We ran PBE on InAlSb2 [P3m1] and found that its average volume per atom is 33.0 Å³ per atom. When Sc2InAlO6 [P-6m2] is calculated with PBEsol, the average volume per atom is 11.6 Å³ per atom. We ran PET-MAD-S 1.6+D3(BJ) (machine-learned potential) on CdZnF4 [Cmmm] (at 6 GPa) and found that its average volume per atom is 12.6 Å³ per atom. When SnSiO4 [Cc] (uniaxial [010] strain of -1.2%) is calculated with MACE-MPA-0+D3(BJ) (machine-learned potential), the average volume per atom is 16.0 Å³ per atom.